{"compound": "Ru(cyclo[CCHCHCHCHCH])(chd)* → Ru(chd)* + cyclo[CCHCHCHCHCH]* on Ru(10-11)", "system": "chd: 1,3-cyclohexadiene", "method": "harmonic transition-state theory on rev-vdW-DF2", "remark": "this method missed its lab check on barriers", "log10 of the forward rate constant in s⁻¹ at 200 °C": 6.4, "log10 of the forward rate constant in s⁻¹ at 300 °C": 7.6, "log10 of the forward rate constant in s⁻¹ at 400 °C": 8.4, "log10 of the site-normalized backward rate constant in s⁻¹ at unit coverages, 300 °C": 5.6}
{"compound": "the reaction Al(C2H5)F2* → Al(C2H5)F* + F* on Al/Rh-terminated RhAl(110)", "method": "harmonic transition-state theory on optB88-vdW//rev-vdW-DF2", "remark": "the same calculation in rev-vdW-DF2 missed its lab check on barriers", "log10 of the forward rate constant in s⁻¹ at 200 °C": 6.6, "log10 of the forward rate constant in s⁻¹ at 300 °C": 7.8, "log10 of the forward rate constant in s⁻¹ at 400 °C": 8.6, "log10 of the site-normalized backward rate constant in s⁻¹ at unit coverages, 300 °C": 11.8, "log10 of the fraction of gas-phase collisions with the surface that lead to reaction at 300 °C": 0.0}